DFT results

When interstitial Ga near the interface of amorphous HfO2 on amorphous In3GaZn2O8 (0.0 Å into the amorphous In3GaZn2O8 from interface 2, bonded to 4 O at charge +3, bonded to 1 Ga + 3 O at charge +1) is calculated with HISS (remark: one site in one model; shallow levels aren't counted; includes a wider rearrangement of the stack), the stable charge state q for any EF in the a-In3GaZn2O8 gap is 3 e.